Calculated properties

(3NH₂ + NH₃)/AlN(0001) with one adsorbate on each top-layer Al, C atom (in CO2; bonded to 2 O, and to N of the surface) of reacted CO2 (turned into CH2NO2 (with NH2 from the slab, on Al)), coverage 1.00 per nm²
functional: r2SCAN on r2SCAN+rVV10 geometries
remark: the slab has an unscreened polarization field; other products may be lower; less sure, as electrons probably drifted into a level that the hole pulls down
q_Bader(C) with the core hole (hole charge included): 0.77 e
extra electrons in the adsorbate's Bader volumes with the core hole relative to the ground state (overestimate of charge transfer): 0.98